DFT results

With r2SCAN+rVV10, we obtain for WCl5 adsorbed on bare rutile TiO2(110) (coverage 0.87 per nm², intact) (remark: the gap nearly closes, so it's sensitive to the cell and method; at best metastable, as a reacted form is lower in r2SCAN+rVV10) a shortest W(adsorbate)-O(surface) bond length of 1.90 angstrom and a largest Δr(W–Cl) upon adsorption of 0.094 angstrom.